First-principles data

bare Au(100) following fluorine adsorption, 11.9 × 10¹⁴ cm⁻² F added, removal of one surface atom as AuF3(g), surface unit cell of 1.34 nm²
functional: r2SCAN+rVV10
remark: not checked against measurements; a rebuilt layer, which a real surface needn't reach; an upper bound
energy cost of removal at the easiest site found, with any ligands abstracted from the surface: 3.40 eV

h-BN, Be(B)–C(N), at the measured lattice, charge +1, spin 1/2, about Cs symmetry, nucleus: N with 3 B at 1.44 to 1.45 Å, 2.49 Å from the atom with the most spin, mean of 2 alike
functional: HSE06
¹⁴N isotropic hyperfine coupling constant: 4.01 MHz
¹⁴N anisotropic hyperfine constant b (A∥ = a + 2b): 2.07 MHz
CQ(¹⁴N): 0.25 MHz
EFG asymmetry (Vxx − Vyy)/Vzz: 0.57
N↑ − N↓ in the atom's Voronoi cell: 0.037 electrons
s-projected spin magnetization within the atom's PAW sphere: 0.002 electrons

hexagonal Re (P6_3/mmc), dissolved V
functional: PBEsol on r2SCAN geometries
remark: the same calculation in r2SCAN missed its lab check on differences between solutes
equilibrium activation enthalpy of vacancy-assisted diffusion, with its most stable site as the zero of energy: 4.93 eV

α-cristobalite SiO2(101) with 4.9 single silanols per nm², band of the antisymmetric C-H stretch of CH3 bonded to C (2 modes per cell) at the reacting site after the step O-H* + SiMe3(OEt) → O-SiMe2(OEt)* + CH4, 1.6 nm² cell
functional: r2SCAN+rVV10
remark: the product may have lower forms
average length of the bonds undergoing the stretching vibration: 1.092 Å
longitudinal Cartesian force constant between the bonded atoms: 30.1 eV/Å²

alpha-Al2O3, Y(Al)–O(i), charge 0, atom: O with 1 O at 1.43 Å, 1 Al at 1.72 Å and 1 Y at 2.36 Å, part of the defect
functional: PBEsol ΔSCF on r2SCAN geometries
remark: such values missed their lab check
O 1s BE shift vs. pristine crystal: 1.12 eV

SrTiO3 glass, reaction Ti-O + NH3 → Ti-NH2 + H-O of one molecule with one Ti-O bond, for cleavage of an individual 1.77 Å Ti–O bond chosen for a low-lying transition state, target Ti bearing 5 O, departing O shared by 1 Ti and 3 Sr at 91°, 100° and 147° to that bond
functional: r2SCAN+rVV10
remark: a learned potential made the glass; the attacked bond doesn't fully break
calculated HOMO–LUMO gap of the transition-state cell at Γ: 3.51 eV
calculated Eg(Γ) of the product cell: 3.61 eV

rutile SnO2, Hg(Sn) defect, +1 charge state, S = 1/2, approximate C2h symmetry
functional: HSE06
net unpaired spin on all mercury atoms combined: 0.16 electrons
net unpaired spin on all oxygen atoms combined: 0.85 electrons
net unpaired spin on all tin atoms combined: -0.01 electrons

o-HfO2 (Pca2_1), In(Hf) defect, charge 0, spin 1/2, about C1 symmetry, nucleus: Hf with 7 O at 2.09 to 2.24 Å, 3.54 Å from the atom with the most spin
functional: r2SCAN on HSE06 geometries
remark: a lower, rearranged state exists; the electron may be partly the host's own; the isotropic part lacks core polarization
isotropic component of the ¹⁷⁷Hf hyperfine tensor: -12.8 MHz
¹⁷⁷Hf dipolar HFC A_dip (A∥ = A_iso + 2A_dip): -0.34 MHz

monoclinic ZrO2 (P2_1/c), Ge(Zr) defect, neutral charge state, defect density 1×10²⁰ cm⁻³
functional: PBEsol (partly with r2SCAN force constants) + T-matrix and Boltzmann transport
remark: the same calculation in r2SCAN missed its lab check; the host's anharmonic force constants fit less well than usual
avg. phonon-defect relaxation rate 1/τ_def (f = 1.5 THz): 1.0 ns⁻¹
avg. phonon-defect relaxation rate 1/τ_def (f = 2 THz): 3.2 ns⁻¹
avg. phonon-defect relaxation rate 1/τ_def (f = 3 THz): 31 ns⁻¹
avg. phonon-defect relaxation rate 1/τ_def (f = 4 THz): 70 ns⁻¹
avg. phonon-defect relaxation rate 1/τ_def (f = 6 THz): 72 ns⁻¹
avg. phonon-defect relaxation rate 1/τ_def (f = 8 THz): 110 ns⁻¹

reaction HI* → H* + I* on Ru(0001) precovered with 3.1 Me-amd per nm², 1.59 nm² cell, Me-amd: N,N'-dimethylacetamidinate
functional: rev-vdW-DF2
remark: the saddle is mainly another motion than the bond's breaking
d(I–H) at the transition state for the bond being cleaved: 1.77 Å
imaginary frequency of the transition state (magnitude, rigid slab): 621 1/cm
Q_ads^TS (Bader, net): -0.02 e
ZPE difference between transition state and initial state: -0.05 eV

HCOOH* → COOH* + H* on Rh(111) with 2.5 nm⁻² of preadsorbed N,N'-dimethylacetamidinate, 1.57 nm² cell, Me-amd: N,N'-dimethylacetamidinate
functional: harmonic transition-state theory on RPBE//rev-vdW-DF2
remark: the barrier may be too high, as the path starts above the reactants' lowest state; any barrier to entering the layer is left out
log10 of the probability of reaction per impinging gas molecule at 300 °C, provided the layer does not block it: -10.2

intermediate in the gas-phase formation of VOCl2I and AlClI2 from VOCl3 and AlI3 via ligand exchange, singlet, with both the reactant and the product bonds
functional: r2SCAN-D4//ωB97X-D3(BJ)
remark: not checked against measurements
H(298 K) − ΣH(free reactants, 298 K): -34.0 kJ mol⁻¹

SnF4 (001), reaction Sn(NH2)3* + F* + NH3(g) → Sn(NH2)4* + HF(g) at a top Sn atom (originally bonded to 6 F), surface unit cell of 1.65 nm²
functional: HSE06-D3(BJ)//r2SCAN+rVV10
remark: not checked against measurements; a state may be metastable
reaction energy of ligand uptake: 0.19 eV

amorphous In-Ga-O with In:Ga = 1:1, O atom (bonded to 2 In and 1 Ga; 3.55 Å from the defect) at an O vacancy (charge 0; the missing O was bonded to 3 In and 1 Ga; nearest metals In at 1.7 Å, In at 2.0 Å, In at 2.4 Å, Ga at 2.4 Å and Ga at 3.4 Å)
functional: r2SCAN
remark: not checked against measurements; a learned potential made the glass; with the core hole its sign may differ
initial-state O 1s core-level shift (CLS) from the mean O binding energy in the defect-free film: 0.01 eV
O 1s binding energy shift without final-state effects, relative to the same atom in the absence of the defect: -0.25 eV

wurtzite Al0.67Sc0.33N with Si on 4.17% of the cation sites and C on 4.17% of the anion sites, stress-free, one quasi-random Al30Sc16Si2C2N46 cell, lowest unconstrained path found for polarization reversal in 48 formula units
functional: r2SCAN
remark: not checked against measurements
activation barrier for ferroelectric switching: 64.7 meV per formula unit

amorphous InGaZnO4 of low density (5.53 g/cm³), 16 O atoms (those within 4 Å of the defect) at an O vacancy with one H 2.7 Å away (charge -1; as H on metal; the missing O was bonded to 1 Ga and 2 Zn; the metals nearest to the vacant site are Ga at 1.4 Å, Zn at 1.8 Å, Ga at 2.9 Å, Zn at 3.4 Å and Ga at 3.7 Å)
functional: r2SCAN
remark: not checked against measurements; a learned potential made the glass; metals trap two of the electrons, and in HSE06 such forms are almost never as stable as charge +1; without the cell's charged background, about 0.2 eV higher per unit of positive charge
mean O 1s binding energy shift in the initial-state approximation, relative to the same atoms without the defect: -0.21 eV

the gas-phase dissociative ionization e⁻ + SeMe(NEt2) → SeMe⁺ + NEt2 + 2 e⁻
functional: B2GP-PLYP-D3(BJ)//ωB97X-D3(BJ)
remark: not checked against measurements
thermodynamic energy threshold E_thr at 0 K: 10.80 eV

Si(100)-(2×1), with one F on each dimer atom, C atom (in C2H6N; bonded to 3 H and N; one of 2 alike) of reacted Ti(NMe2)4 (split into C6H18FN3Ti (with F from the slab, with no bond to the surface) and C2H6N (on Si)), coverage 0.85 per nm²
functional: r2SCAN ΔSCF on r2SCAN+rVV10 geometries
remark: its lab check passed, but had no case like this; other products may be lower
C 1s core ionization energy (relative to the vacuum level of the surface with no adsorbate, calibrated using one experimental peak): 291.19 eV

wet chemical oxidation of the Ge-Si bond in SiGe (cluster model GeH3-SiH3) by aqueous H2SO5, one-step oxidation by 1 molar preassociated etchant with 3 added explicit waters
functional: ωB97M-V/C-PCM//B3LYP-D4
remark: this method missed its lab check
Gibbs free energy of association of the separated reactants into the reactant complex at 25 °C: 34.4 kJ mol⁻¹
ΔGTS relative to separated reactants, Ge-O formation, Si-O formation, Ge-Si scission, O-O scission and transfer of 2 H, 25 °C: 151.4 kJ mol⁻¹
relative Gibbs energy of the post-reaction complex (25 °C, separated reactants as zero): -427.0 kJ mol⁻¹

HfZrO4 (Pc), Sr(Hf)–W(Hf), polar orthorhombic phase, Hf and Zr in alternate (001) planes, charge -2, spin 1, about C1 symmetry, nucleus: O with 1 W at 2.07 Å, 1 Hf at 2.13 Å and 1 Zr at 2.15 Å, 2.07 Å from the atom with the most spin
functional: HSE06
¹⁷O Fermi contact term: 2.03 MHz
anisotropic ¹⁷O hyperfine coupling constant b (A∥ = a + 2b): 2.00 MHz
N↑ − N↓ in the atom's Voronoi cell: 0.063 electrons
s-projected spin magnetization within the atom's PAW sphere: -0.001 electrons
p-projected spin magnetization within the atom's PAW sphere: 0.011 electrons

orthorhombic Ni2Si (Pnma), S(i) defect, a further low-energy position, S adjacent to 5 Ni and 2 Si, 1.54 Å off the closest undisplaced Si site
functional: r2SCAN+rVV10 on rescaled r2SCAN geometries
remark: not checked against measurements; the small cell strains the interstitial, raising its energy
ΔE without ZPE vs. the lowest-energy r2SCAN site (S next to 4 Ni and 2 Si): 0.08 eV

the gas-phase dissociation MgCl(OSiMe3) → Mg(OSiMe3) + Cl
functional: CCSD(T)//ωB97X-D3(BJ)
remark: not checked against measurements
bond dissociation energy D_0: 4.79 eV

amorphous Ga-Zn-O with Ga:Zn = 1:5, Zn atom (bonded to 3 O; to 4 O without the defect; 3.96 Å from the defect) at interstitial H (charge -1; as a hydroxyl; nearest metals Zn at 2.4 Å, Zn at 2.5 Å, Zn at 2.5 Å, Zn at 2.6 Å and Ga at 2.8 Å)
functional: LAK on r2SCAN geometries
remark: such values missed their lab check; a learned potential made the glass; metals trap two of the electrons, and in HSE06 such forms are almost never as stable as charge +1; includes a lasting rearrangement of the glass
C_Q (e²qQ/h) of ⁶⁷Zn: 49.8 MHz

rhombohedral Bi2Se3 (R-3m), P(Se) defect, Wyckoff position 6c, coordinated by 3 Bi at an average distance of 2.85 Å, most favourable growth conditions, Δμ_P = 0 eV and Δμ_Se = -0.73 eV relative to the elemental phases
functional: r2SCAN+rVV10 with HSE06 band edges
remark: an unsure finite-size correction; not checked against measurements
formation energy E_f of the defect with charge +5 for a Fermi level at the top of the valence band: 0.27 eV

Si_Ni substitution at the CSL Σ7 (321)[-111] symmetric tilt boundary in NiAl (CsCl structure), solute on the Ni site 0.6 Å away from the interface plane, boundary area of 0.92 nm² per solute atom
functional: r2SCAN
remark: not checked against measurements
segregation energy relative to a substitutional site in bulk NiAl (negative = favorable segregation): -0.50 eV

WSSe bilayer sliding from AbA BcB to AbA CaC stacking, lower layer S-W-Se and upper layer Se-W-S from the bottom, out-of-plane pressure of 4 GPa, stacking labeled bottom to top, anions in uppercase
functional: r2SCAN+rVV10
remark: this method missed its lab check
width of a shear stacking boundary according to the Frenkel-Kontorova model: 2.90 nm

one Br atom on freestanding graphene perforated by a six-carbon, single-hexagon pore
functional: r2SCAN+rVV10
remark: r2SCAN+rVV10 missed the one such barrier measured; a lower site may be missing; the atom falls into the opening, which then holds it; a hop in from further out wasn't calculated; leaving the opening costs more
Ea for sheet penetration from the landing site: 0.00 eV

Pca2₁ HfO2 with La on 3.12% and V on 3.12% of the cation sites, cell relaxed to zero stress, single Hf30LaVO64 SQS, all units switched together via the tetragonal structure
functional: r2SCAN+rVV10
remark: not checked against measurements; the tetragonal structure is distorted
activation barrier for ferroelectric switching: 50.6 meV per formula unit
E_reversed − E_initial (dopants fixed in place): -10.0 meV per formula unit
spontaneous polarization Ps (half the switched charge along c): 48.9 μC/cm²

cubic NbC (Fm-3m), added Sb atom, kick-out configuration on an C site
functional: r2SCAN
Bader charge on Sb: -0.69 e
magnetic moment on the Sb atom: 0 μB
relaxation volume: 30.9 Å³
minimum Sb-Nb distance: 2.53 Å
minimum Sb-C distance: 3.05 Å

bare (111)-oriented platinum surface, B atom (in BCl2; bonded to 2 Cl, and to 2 Pt of the surface) of the adsorbed product of the step BCl3 → BCl2* + Cl*, surface concentration Γ = 0.94 nm⁻²
functional: r2SCAN on r2SCAN+rVV10 geometries
remark: the program warned about the relaxation's electronic state; the product may have lower forms
Bader charge on B in the ground state: 1.44 e
Bader charge on B in the core-hole state, including the charge of the hole: 0.20 e
screening electrons gained by the adsorbate with the core hole (Bader count, which overstates charge transfer): 1.38

amorphous Ga-Zn-O with Ga:Zn = 5:1, O atom (bonded to 2 Ga and 1 Zn; 3.80 Å from the defect) at interstitial H (charge +1; as a hydroxyl; nearest metals Ga at 2.4 Å, Zn at 2.5 Å, Ga at 3.0 Å, Ga at 3.1 Å and Ga at 3.2 Å)
functional: r2SCAN
remark: not checked against measurements; a learned potential made the glass; without the cell's charged background, about 0.2 eV higher per unit of positive charge; with the core hole its sign may differ
initial-state O 1s core-level shift (CLS) from the mean O binding energy in the defect-free film: -0.30 eV
O 1s binding energy shift without final-state effects, relative to the same atom in the absence of the defect: 0.10 eV

HfO2 on Ge(001), O atom (bonded to 1 Ge at 1.77 Å and 2 Hf at 2.24 to 2.40 Å; 3.7 Å from the defect's centre; 0.8 Å into the amorphous HfO2 from the interface) at a Ge dangling bond (backed by three Ge) with added F (charge 0; at the interface) in a stack
functional: r2SCAN ΔSCF on HSE06 geometries
remark: atoms' shifts narrowly missed their lab check; one small model of the interface
O 1s core-level shift (CLS) referenced to the same atom in the defect-free cell: -0.09 eV